{"formula": "Be2Si2P3Bi", "sg": "C2", "xc": "DFT-LDA", "formation energy per atom [eV/atom]": -0.15}